First-principles data

1. Ti2Nb8Mo (space group #12): r2SCAN bulk modulus K 168 GPa
2. MgHgTe2 (space group #122): a fit to the RPA's screening (on r2SCAN's bands) screening parameter μ 1.09 Å⁻¹
3. CdBeTe2 (space group I-42d): HSE06 theoretical bandgap 2.67 eV
4. AgMgGaTe3 (space group #20), temperature: 300: Boltzmann equation in r2SCAN+rVV10 average lattice thermal conductivity at 300 K from the Boltzmann transport equation with r2SCAN 1.77 W m⁻¹ K⁻¹, minimum over directions of the lattice thermal conductivity (LTC) at 300 K using r²SCAN with a dispersion correction 1.40 W m⁻¹ K⁻¹, κ_L anisotropy (max/min) at 300 K from the r²SCAN phonon BTE 1.43, ⟨Γ/ω⟩ (phonon BTE, r2SCAN, 300 K) 2.42 %, off-diagonal share of the lattice thermal conductivity at 300 K from r2SCAN Boltzmann transport 5.30 %